First-principles data

P-4m2 phase of InAlP2 with silicon substituted for 6.25% of its aluminum atoms (6.8×10²⁰ dopants per cm³), ordered alloy, periodic array of neutral dopants, at the undoped r2SCAN lattice, no spin-orbit coupling / TASK on r2SCAN geometries (remark: not checked against measurements; the sampled k-points may miss some valleys) / EF relative to the CB edge (undoped host, equal number of excess electrons, jellium countercharge) 0.170 eV